Calculated properties

At the rVV10 level, monoclinic C18H14N2O2Se2 (P21/c, no. 14) (remark: without LO-TO splitting) shows a highest zone-center phonon frequency of 3112 cm-1. At the SevenNet-0 (machine-learned potential) level, tetragonal NbAu2Co (P4/mmm, no. 123) (remark: doubtful: it relaxed to a cell whose proportions differ from the given one's by over 8%; without LO-TO splitting) shows a highest zone-center phonon frequency of 176 cm-1.